crystal & symmetry & system & method & remark & result \\
\hline
zinc-blende ZnS & F4̄3m, No. 216 & Sb substitutional on S & HSE06 hybrid DFT & - & nearest-neighbor Sb-S distance (charge state +3) 2.58 angstrom; distance of the Sb atom from the lattice site, charge +3 1.18 angstrom; nearest-neighbor Sb-Zn distance (charge state +2) 2.78 angstrom; distance of the Sb atom from the lattice site, charge +2 0.02 angstrom; nearest-neighbor Sb-Zn distance (charge state +1) 2.56 angstrom; distance of the Sb atom from the lattice site, charge +1 0.07 angstrom \\
1T-HfS2 & P-3m1 & Sb on Hf's site & r2SCAN+rVV10 & this charge state isn't settled & nearest-neighbor Sb-S distance (charge state +1) 2.52 angstrom; distance of the Sb atom from the lattice site, charge +1 0.01 angstrom; nearest-neighbor Sb-S distance (charge state -1) 2.62 angstrom; distance of the Sb atom from the lattice site, charge -1 0.01 angstrom \\